Computed values

| Crystal | Space group | System | Functional | Remark | Result |
|---|---|---|---|---|---|
| La4ZnAl2 | R-3m | (10-11) surface, 4.5 Å film | rev-vdW-DF2 | - | density of states within about 0.2 eV of the Fermi level 1.524 states/eV per atom |
| RuCoAl | Cmcm | (001) surface, 8.5 Å film | DFT-LDA | - | density of states within about 0.2 eV of the Fermi level 1.344 states/eV per atom; spin polarisation near the Fermi level -12.51 %; largest spin moment on one atom 1.369 μB |
| Ti4Nb3Pt2 | P-3m1 | - | AM05 | - | density of states within about 0.2 eV of the Fermi level 0.620 states/eV per atom |
| Ga4N2PAs | Cm | - | DFT-LDA | - | density of states within about 0.2 eV of the Fermi level 0.105 states/eV per atom |
| Zr3CoBi | P2_1/m | - | AM05 | - | density of states within about 0.2 eV of the Fermi level 0.860 states/eV per atom |
| IrGe(110) surface | Pnma | 6.0 Å film | HSE03 | - | density of states within about 0.2 eV of the Fermi level 0.378 states/eV per atom |
| Mg3Ag2Ga4Al2(10-10) surface | P-3m1 | 7.6 Å film | r2SCAN meta-GGA | - | density of states within about 0.2 eV of the Fermi level 0.377 states/eV per atom |
| Zr3CoGe2(001) surface | Pnma | 5.2 Å film | r2SCAN meta-GGA | - | density of states within about 0.2 eV of the Fermi level 0.759 states/eV per atom |
| Ti2AlN | P63/mmc | - | HSE06 hybrid DFT | - | density of states within about 0.2 eV of the Fermi level 0.354 states/eV per atom |
| Sc2RuSn | P4/mmm | - | DFT (PBEsol) | doubtful | density of states within about 0.2 eV of the Fermi level 0.334 states/eV per atom |
| Zr2TiN2(100) surface | C2/m | 9.2 Å film | r²SCAN+D3(BJ) | - | density of states within about 0.2 eV of the Fermi level 0.801 states/eV per atom |
| ordered Mg0.2Cd0.8O | I4/mmm | - | DFT (PBEsol) | - | density of states within about 0.2 eV of the Fermi level 0.166 states/eV per atom |
| Ti4InSiC2(11-20) surface | P-6m2 | 6.1 Å film | r2SCAN meta-GGA | - | density of states within about 0.2 eV of the Fermi level 0.620 states/eV per atom |
| Rh2PdZn3(110) surface | P4/mmm | 8.4 Å film | r2SCAN meta-GGA | doubtful | density of states within about 0.2 eV of the Fermi level 0.499 states/eV per atom |
| La2NiGaSi2(100) surface | Imm2 | 6.2 Å film | HSE03 | - | density of states within about 0.2 eV of the Fermi level 0.679 states/eV per atom |
| CaMnFeSi2 | I-4m2 | - | HISS | - | density of states within about 0.2 eV of the Fermi level 0.373 states/eV per atom; spin polarisation near the Fermi level -9.54 %; largest spin moment on one atom 3.785 μB |
| Sr2Pd2Al | Fdd2 | (100) surface, 10.2 Å film | r2SCAN meta-GGA | - | density of states within about 0.2 eV of the Fermi level 0.661 states/eV per atom |
| PtPd2Te3Se3 | P3m1 | - | BEEF-vdW | - | density of states within about 0.2 eV of the Fermi level 0.457 states/eV per atom |
| ScAuAg | - | (110) slab, about 7 Å thick | WC | - | density of states within about 0.2 eV of the Fermi level 0.695 states/eV per atom |
| YPo | Fm-3m | - | DFT (PBEsol) | - | density of states within about 0.2 eV of the Fermi level 0.645 states/eV per atom; mean Fermi velocity 7.136 10⁵ m/s |
| Cr2RhN(11-20) surface | R3m | 6.7 Å film | r2SCAN meta-GGA | - | density of states within about 0.2 eV of the Fermi level 0.784 states/eV per atom; spin polarisation near the Fermi level 42.25 % |
| Pd(111) surface | - | 13.4 Å film | r²SCAN+rVV10 | - | density of states within about 0.2 eV of the Fermi level 2.215 states/eV per atom |
| Hf3IrAl3Si2(10-10) surface | P-62m | 11.3 Å film | r2SCAN meta-GGA | - | density of states within about 0.2 eV of the Fermi level 0.505 states/eV per atom |
| HfZr2NbN4(11-20) surface | R-3m | 6.4 Å film | optB88-vdW | - | density of states within about 0.2 eV of the Fermi level 0.537 states/eV per atom |